Simulation summary

bare Cu(111), surface Cu atom (bonded to 9 Cu, and to C of the adsorbate; 0.1 Å above the adsorbate-free surface's top heavy atom; Cu-Cu 2.50 to 2.59 Å, Cu-adsorbate C 2.40 Å; one of 2 alike) beside reacted Cr(CO)6 (split into C5CrO5 (on Cu) and CO (on Cu)), coverage 1.14 per nm²
functional: r2SCAN ΔSCF on r2SCAN+rVV10 geometries
remark: its lab check passed, but had no case like this; other products may be lower
core-level Cu 2p3/2 binding energy (from the Fermi level, calibrated to one measured line): 932.67 eV
core-level Cu 2p3/2 binding-energy shift (relative to the substrate's own line): -0.14 eV
initial-state part of the Cu 2p3/2 shift (relative to the substrate's own line): -0.21 eV
final-state (screening) part of the Cu 2p3/2 shift (relative to the substrate's own line): 0.07 eV